{"compound": "Y-Cu-Sn compound Y2CuSn", "space_group": "P4/mmm, tetragonal", "method": "PET-OMAD-S (machine-learned potential)", "compression modulus [GPa]": 67}
{"compound": "NiPtAs2 (nickel platinum arsenide)", "space_group": "P-3m1, trigonal", "method": "HSE06 hybrid DFT", "ΔHf [eV/atom]": -0.4}
{"compound": "TlInTi2O7", "space_group": "C2", "method": "SevenNet-0 (machine-learned potential)", "compression modulus [GPa]": 108}
{"compound": "BaAg2SnS4 (barium silver tin sulfide)", "space_group": "I222, orthorhombic", "method": "B1WC", "calculated band gap [eV]": 1.4, "observed": "band gap 1.88 eV (orthorhombic, single crystal)"}